{"formula": "adsorbed HfCl4 on a bare monoclinic HfO2 (-111) surface", "case": "coverage 0.76 per nm², intact", "xc": "rev-vdW-DF2//r²SCAN+rVV10", "remark": "not checked against measurements; partly dissociated, with a bond stretched by over 18%", "electronic adsorption energy ΔE_ads, exothermic negative [eV]": -2.89}
{"formula": "an O vacancy near the interface of amorphous HfO2 on amorphous InGaZn4O7", "case": "0.1 Å into the amorphous InGaZn4O7 from interface 2, total charge 0, reaction: the O vacancy + H2 → 2 H on its cations", "xc": "DFT-r2SCAN", "remark": "one path at one site in one model; more than one step, with one saddle converged; only H's modes are counted; not checked against measurements", "ΔE_ZPE‡ (forward, H) [eV]": -0.178, "ZPE correction to the forward barrier (D) [eV]": -0.126, "ΔE_ZPE,rev (H) [eV]": -0.123, "zero-point energy correction to the reverse barrier for deuterium [eV]": -0.087, "zero-point energy correction to the reaction energy, with hydrogen [eV]": -0.054, "zero-point energy correction to the reaction energy, with deuterium [eV]": -0.038}
{"formula": "gas-phase reaction e + AuF → F⁺ + Au + 2e", "xc": "ωB97M-V//ωB97X-D3(BJ)", "remark": "not checked against measurements", "thermodynamic threshold energy at 0 K [eV]": 20.50}
{"formula": "gas-phase electron-impact dissociative ionization TiH2Cl2 + e⁻ → TiH2Cl⁺ (rearranged) + Cl + 2e⁻", "xc": "r²SCAN-D4//ωB97X-D3(BJ)", "remark": "not checked against measurements", "thermodynamic threshold energy at 0 K [eV]": 12.13}
{"formula": "elementary step acac* → CH3C(O)CHC(CH2)O* + H* on the (211) surface of rhodium", "case": "acac: acetylacetonate", "xc": "harmonic transition-state theory on optB88-vdW//rev-vdW-DF2", "remark": "the same calculation in rev-vdW-DF2 missed its lab check on barriers", "log₁₀ of the forward rate constant kf (s⁻¹) at 200 °C": 6.4, "log₁₀ of the forward rate constant kf (s⁻¹) at 300 °C": 7.4, "log₁₀ of the forward rate constant kf (s⁻¹) at 400 °C": 8.2, "log10 of the backward rate constant in site⁻¹ s⁻¹ at 300 °C and unit coverages": 6.0}
{"formula": "wurtzite gallium nitride", "sg": "P6_3mc", "case": "Ru atom occupying a Ga lattice site (RuGa), net spin 1 μB at charge +2 and 0 μB at charge +1", "xc": "HISS", "mass-weighted displacement ΔQ between charge states +2 and +1 [amu^½ Å]": 1.11, "peak atomic displacement for the +2/+1 charge-state pair [Å]": 0.06}
{"formula": "the gas-phase dissociative ionization e⁻ + IrClBr → IrCl⁺ + Br + 2 e⁻", "xc": "ωB97M-V//ωB97X-D3(BJ)", "remark": "not checked against measurements; includes a large, rough spin-orbit shift", "thermodynamic threshold energy at 0 K [eV]": 12.34}
{"formula": "amorphous mixed oxide of indium, gallium and zinc in the atomic proportions 2:1:1", "case": "O atom (neighbours Zn at 2.00 Å (which has 3 O), In at 2.06 Å (5 O), In at 2.11 Å (5 O); 2.92 Å from the defect) at an O vacancy (charge 0; the missing O was bonded to 3 In and 1 Zn; nearest metals Zn at 1.8 Å, In at 1.9 Å, In at 2.1 Å, In at 2.2 Å and In at 3.6 Å), 1 eV broadening, energy scale calibrated to ZnO's measured peak", "xc": "LAK with a full core hole on r²SCAN geometries", "remark": "such values missed their lab check; a learned potential made the glass; includes a lasting rearrangement of the glass", "E_peak (O K-edge XAS, peak 5 of 5) [eV]": 545.2}
{"formula": "bare TiN(100) versus amorphous Si3N4 with 4.3 NH2 and 4.3 NH per nm²", "case": "initial uptake of bis(ethylcyclopentadienyl)ruthenium after the inhibitor acetic acid (100 Pa; a layer with a one-molecule gap in each cell wherever it stays), precursor at 10 Pa", "xc": "transition-state theory on optB88-vdW//r²SCAN+rVV10 (no better than guessing on published processes)", "remark": "r2SCAN+rVV10 missed its lab check on sticking probabilities; first steps on ideal surfaces, not a film's selectivity; one patch of a glass that a learned potential made; the limits are for a further step that takes 1 s or no time; the slab has a lower form; this approach missed its lab check on selectivity; uptake on Si3N4 is rough; uptake on TiN(100) is rough", "lower-bound estimate of the decadic logarithm of the uptake-rate ratio of TiN(100) to Si3N4 at 150 °C": 19.4, "log10(r_TiN(100)/r_Si3N4) upper bound (150 °C)": 27.3}
{"formula": "InGaZnO4 in a low-density amorphous state at 5.24 g/cm³", "case": "Zn atom (with a share of the trapped electrons; neighbours O at 1.91 and 1.97 Å; nearest metal In at 2.63 Å; 1.79 Å from the defect) at an O vacancy (charge 0; the missing O was bonded to 1 In and 3 Zn; nearest metals Zn at 1.8 Å, In at 1.9 Å, Zn at 2.3 Å and Zn at 2.7 Å)", "xc": "HSE06 ΔSCF on r²SCAN geometries", "remark": "not checked against measurements; a learned potential made the glass", "Zn 2p core-level binding energy shift relative to the Zn average in the defect-free film [eV]": 0.41}
{"formula": "CH3C(O)OOH + Si(OH)3(SnH3) → CH3COOH + Si(OH)3(OSnH3) (in water)", "case": "undissociated molecules at 1 mol/L in pure water, no explicit solvent", "xc": "ωB97M-V/C-PCM//B3LYP-D4", "remark": "checked against only a few measurements", "Gibbs free energy change for the reaction at 25 °C [kJ/mol]": -463.7}
{"formula": "cyclo[C(CHCH2)CH(O)CHCHCHCH]* + * → cyclo[C(CHCH)CH(O)CHCHCHCH]* + H* over Ru(10-15)", "xc": "optB88-vdW//rev-vdW-DF2", "remark": "not checked against measurements", "ΔE of reaction with adsorbates at infinite separation [eV]": 0.17}
{"formula": "H-terminated Si(100)-(2×1) (one H per dimer atom)", "case": "surface Si atom (bonded to 3 Si, and to O of the adsorbate; 2.6 Å below the adsorbate-free surface's top heavy atom; one of 3 alike) beside reacted RuO4 (split into O2Ru (on Si) and 2 × O (on Si)), coverage 0.85 per nm²", "xc": "PBEsol ΔSCF on r²SCAN+rVV10 geometries", "remark": "its lab check passed, but had no case like this; other products may be lower", "Si 2p3/2 XPS binding energy referred to the vacuum level of the surface before adsorption and calibrated to a single measured peak [eV]": 104.62, "XPS chemical shift of Si 2p3/2 from the substrate component [eV]": 0.63}
{"formula": "Al3Ni2", "sg": "P-3m1", "case": "Al antisite on the Ni site (AlNi)", "xc": "r²SCAN + dilute-defect thermodynamics with r²SCAN vibrations", "remark": "not checked against measurements", "log10 of the equilibrium defect site fraction (per lattice site) at 400 °C, on-stoichiometry": -4.6, "log10 of the equilibrium defect site fraction (per lattice site) at 400 °C, 0.2 at.% Al excess": -2.7, "log10 of the equilibrium defect site fraction (per lattice site) at 400 °C, 0.2 at.% Ni excess": -7.5}
{"formula": "MoO2I adsorbate on Mo5Si3(110), Si-terminated", "xc": "detailed balance with unit sticking on rev-vdW-DF2", "remark": "this method missed its lab check on binding energies", "desorption rate constant at 200 °C, log10(k/s⁻¹)": -28.3, "desorption rate constant at 300 °C, log10(k/s⁻¹)": -20.0, "desorption rate constant at 400 °C, log10(k/s⁻¹)": -14.1}
{"formula": "the reaction CH3NC(CH3)O* → CH3C(O)NCH2* + H* on Ir(111)", "xc": "harmonic transition-state theory on r²SCAN+rVV10//rev-vdW-DF2", "remark": "the same calculation in rev-vdW-DF2 missed its lab check on barriers", "log₁₀ of the forward rate constant kf (s⁻¹) at 200 °C": 5.2, "log₁₀ of the forward rate constant kf (s⁻¹) at 300 °C": 6.5, "log₁₀ of the forward rate constant kf (s⁻¹) at 400 °C": 7.3, "log10 of the backward rate constant in site⁻¹ s⁻¹ at 300 °C and unit coverages": 4.5}
{"formula": "copper (Cu)", "sg": "Fm-3m", "case": "solute Ru on the (111) surface, unreconstructed, with the B step (close-packed, with a triangular microfacet), on the vicinal (332) surface with terraces 11.7 Å wide, one Ru per 7.6 Å of step, with Ru in place of a step-edge Cu atom", "xc": "DFT-PBEsol", "magnetic moment on the Ru atom [μB]": 0.5}
{"formula": "Si32C16O48H32 supercell representing OSG (SiCOH) with one CH2 bridge per three oxygen bridges", "case": "one HCl molecule, at one cell's bottleneck, centred 1.45 Å from the nearest atom of the undisturbed glass, closest contact H to O 1.93 Å", "xc": "transition-state theory on r²SCAN+rVV10", "remark": "not checked against measurements; the glass is a bond-switching model; what the saddle joins is unconfirmed; a lower path may be missing; the top is approximate, as no saddle converged; uncertain by an order of magnitude or more; a real film may be far more permeable", "log10 P at 200 °C for that cell (dilute-gas permeability P in mol/(m·s·Pa))": -20.9, "log10 P at 400 °C for that cell (dilute-gas permeability P in mol/(m·s·Pa))": -19.2}
{"formula": "corundum (aluminum oxide)", "case": "Se atom occupying an O lattice site (SeO), net spin 1 μB at charge +3 and 0 μB at charge +2, in a metastable form at charge +3 and +2", "xc": "DFT-r2SCAN", "remark": "one charge is never the lowest (negative U); one vibration describes it poorly; such barriers missed their lab check, and real ones can be far lower", "Eb (Marcus), electron capture, q = +3 [eV]": 1.48, "ΔEb for hole capture, q = +2 (classical, from potential energy curves along the configuration coordinate) [eV]": 0.00, "Marcus hole-capture barrier, q = +2 [eV]": 0.01}
{"formula": "gaseous Ir(O2CH)⁻", "case": "doublet, rearranged, anion of: (formato)iridium", "xc": "ωB97M-V//ωB97X-D3(BJ)", "remark": "a ground state's spin is unsure", "ΔE_elec (quartet − doublet) [eV]": 0.04}
{"formula": "bare Mo(110) versus dried amorphous SiO2, with strained, exposed Si and 1.4 free OH per nm²", "case": "initial uptake of MoOCl4 with no inhibitor, precursor at 10 Pa", "xc": "transition-state theory on optB88-vdW//r²SCAN+rVV10 (no better than guessing on published processes)", "remark": "r2SCAN+rVV10 missed its lab check on sticking probabilities; first steps on ideal surfaces, not a film's selectivity; one patch of a glass that a learned potential made; the slab has a lower form; this approach missed its lab check on selectivity; uptake on Mo(110) may be too high; uptake on dried SiO2 may be too high", "log10 of the uptake rate on Mo(110) over that on dried SiO2 (250 °C)": 0.0, "log10 of the uptake rate on Mo(110) over that on dried SiO2 (400 °C)": 0.0, "log10 of the uptake rate on Mo(110) over that on dried SiO2 (550 °C)": 0.3}
{"formula": "AlMe2Cl adsorbed on bare rutile SnO2(110)", "case": "coverage 0.78 per nm², reacted: split into AlCH3Cl (on O) and CH3 (on O), 1 Al-C bond opened", "xc": "r²SCAN+rVV10", "remark": "not checked against measurements; electrons probably enter the slab's conduction band, so it's sensitive to the cell and method; depends on the slab's thickness; counts from the monomer, though the vapour can be largely dimers; other products may be lower", "reactive adsorption energy E_ads vs. gas-phase adsorbate (more negative = stronger binding) [eV]": -4.18}
{"formula": "gaseous Ni(CO)(PMe3)", "case": "name: carbonyl(trimethylphosphine)nickel", "xc": "ωB97M-V without VV10//ωB97X-D3(BJ)", "dipole moment μ [D]": 5.41}
{"formula": "deposition of MoSi2(s) from MoBr4(g) and 4 SiH3CH3(g), releasing 2 SiBr2(g), 6 H2(g) and 4 CH3(g)", "xc": "rev-vdW-DF2", "remark": "this method missed its lab check, putting depositions too far uphill", "reaction energy (electronic) [eV]": 7.43, "free energy change of the reaction at 200 °C, 1 bar of each gas [eV]": 2.56, "free energy change of the reaction at 300 °C, 1 bar of each gas [eV]": 1.70, "free energy change of the reaction at 400 °C, 1 bar of each gas [eV]": 0.82}
{"formula": "tetragonal niobium trialuminide", "sg": "I4/mmm", "case": "aluminum-site chlorine, Al site, Wyckoff position 4d, Al3Ti-type (D0_22)", "xc": "RPBE + defect scattering theory", "remark": "not checked against measurements; only the initial slope, as a whole at.% may add far less; may not be converged with the cell's size", "orientationally averaged specific residual resistivity (dilute limit) [μΩ cm per at.%]": 164}
{"formula": "lone Co atom on a substrate-free h-BN monolayer having a single vacancy at an N site", "case": "where it lands from above", "xc": "r²SCAN+rVV10", "net Bader charge of Co [e]": -0.38, "Co magnetic moment (Hirshfeld) [μB]": 0.00, "net spin moment [μB]": 0, "minimum Co–B separation [Å]": 1.84}
{"formula": "beta-silicon nitride", "sg": "P6_3/m", "case": "Fe atom occupying a Si lattice site (FeSi), charge -2, spin 2, about Cs symmetry, nucleus: N with 2 Si at 1.64 to 1.65 Å and 1 Fe at 1.95 Å, 1.95 Å from the atom with the most spin, mean of 2 alike", "xc": "r²SCAN on HSE06 geometries", "¹⁴N NQCC [MHz]": 0.96, "integrated spin magnetization in the atom's Voronoi volume [electrons]": 0.080}
{"formula": "gas-phase dissociative ionization e⁻ + HfCpBr2 → HfBr2 + Cp⁺ + 2 e⁻", "xc": "r²SCAN-D4//ωB97X-D3(BJ)", "remark": "not checked against measurements", "thermodynamic threshold energy at 0 K [eV]": 12.91}
{"formula": "reaction 3 MoO2Cl2(g) + 4 H2(g) → Mo(s) + 2 MoOCl3(g) + 4 H2O(g)", "xc": "ωB97M(2) with measured sublimation enthalpies", "remark": "the same calculation in ωB97M-V missed its lab check", "reaction enthalpy ΔH at T = 298 K [eV]": -0.01}
{"formula": "Hf0.5Zr0.5O2 in the polar orthorhombic Pca2_1 phase", "case": "(001) film at +1% biaxial strain, one quasi-random Hf16Zr16O64 cell", "xc": "r²SCAN+rVV10", "crystal density [g cm⁻³]": 8.158, "effective polar optical phonon frequency [1/cm]": 299}
{"formula": "gaseous NbF4", "case": "name: niobium tetrafluoride", "xc": "CCSD(T)//ωB97X-D3(BJ)", "remark": "not checked against measurements", "vertical ionization potential [eV]": 8.98, "adiabatic ionization potential [eV]": 8.20, "electron affinity (vertical) [eV]": 0.57, "adiabatic electron affinity EA_ad [eV]": 1.73, "anion vertical electron detachment energy (VEDE) [eV]": 2.57}
{"formula": "overall reaction TiBr4(g) + 6 SiH4(g) = TiSi2(s) + 4 SiH3Br(g) + 6 H2(g)", "xc": "RPBE//rev-vdW-DF2", "remark": "this method missed its lab check, putting depositions too far uphill", "reaction energy (electronic) [eV]": 0.48, "free energy change of the reaction at 200 °C, 1 bar of each gas [eV]": -1.22, "free energy change of the reaction at 300 °C, 1 bar of each gas [eV]": -1.54, "free energy change of the reaction at 400 °C, 1 bar of each gas [eV]": -1.88}